When the point defect Sb(Sn) (12-fold site) in Sn₄Ti₆Zr (C2/m, no. 12) (1 in every 12 substituted) is calculated with AM05 (remark: doubtful: it includes the strain energy of another functional's geometry), the energy of substitution is -0.40 eV.

We ran PET-OMat-S (machine-learned potential) on Al substituting for Ge (14-fold site) in MnRu4Ge3 (I4/mmm) (1 in 12) and found that its energy of substitution is -1.14 eV.

When Lu substituting for Sc in Sc3Pd2In4 (P3) (1 in 9) is calculated with DFT-PBEsol, the energy of substitution is -0.01 eV.

We ran MACE-MPA-0+D3(BJ) (machine-learned potential) on the point defect Pd(Cu) in stannite SnZnCu₂Se₄ (1 in every 8 substituted) and found that its energy of substitution is 0.48 eV.